First-principles data

RPBE gives an adsorbed Ta monomer on Co(0001) stretched biaxially by 1.5% a distance to the nearest Co atom (at its lowest site) of 2.28 Å, a height above the clean surface's outermost atom (at its lowest site) of 1.68 Å, a Bader charge (at its lowest site) of 0.67 e, a magnitude of its Hirshfeld spin moment (at its lowest site) of 0.78 μB and an energy in the hcp hollow less that in the fcc hollow of -0.279 eV.